DFT results

At the r2SCAN molecular dynamics level, the recoil ejection of Mo from the surface of molybdenum (110) (clean starting surface, added nitrogen coverage 3.6 nm⁻²) (Mo given momentum along the outward surface normal, 10 Mo-Mo and 1 Mo-N bonds to the rest of the surface, Δz = 1.08 Å below the highest atom, 0.84 nm² cell, 0 K) (remark: this method missed its lab check on differences between elements' cohesive energies; it probably has to squeeze past another atom) shows a threshold recoil energy of 11.2 eV and a ratio of the threshold recoil energy to the frozen-atom removal energy of 1.28.

According to LDA on r2SCAN+rVV10 geometries, a polar Pca2_1 ZrO2(001) slab between the N faces of two HfN(111) electrodes shorted together (monodomain film of 8 cation layers, rocksalt HfN electrodes strained to the film lattice, sharp interfaces, P relative to cubic fluorite) (remark: the same calculation in HSE06 missed its lab check; an electrode reconstructed) has an electron barrier (interface that the polarization points away from) of 1.68 eV, an electron barrier (interface that the polarization points toward) of 1.87 eV, a hole barrier (interface that the polarization points away from) of 2.13 eV and a hole barrier (interface that the polarization points toward) of 1.94 eV.